Simulation summary

compound & symmetry & theory & bulk modulus [GPa] \\
\hline
Ga4BP4Sb & R3m, No. 160 & DFT-PBEsol & 82 \\
Cd2HgO3 & R-3m, No. 166 & DFT-PBEsol & 110 \\
Ba2YSnO6 & Fm-3m, No. 225 & MACE-MPA-0 (machine-learned potential) & 108 \\
CaPbMo2O8 & I-4 & DFT-PBEsol & 77 \\
SrLaO4 & C2/m, No. 12 & DFT-PBEsol & 76 \\
LaAl2C2 & P-3m1, No. 164 & MACE-MPA-0 (machine-learned potential) & 137 \\
InSnTe & R-3m, No. 166 & PET-OMAD-S+D3(BJ) (machine-learned potential) & 33 \\
CuAgCr2Sn2Se8 & Imm2, No. 44 & PET-OMat-S (machine-learned potential) & 60 \\
BaCa3Sb2O & I4mm, No. 107 & DFT-PBEsol & 41 \\
CsRbAu2S4 & P4/m, No. 83 & DFT-HSE06 & 24 \\
NiPt2AgCu4 & Pmm2 & EAM (force field) & 141 \\
YLu2Sc3Pd6 & Immm, No. 71 & PET-MAD-S 1.6 (machine-learned potential) & 91 \\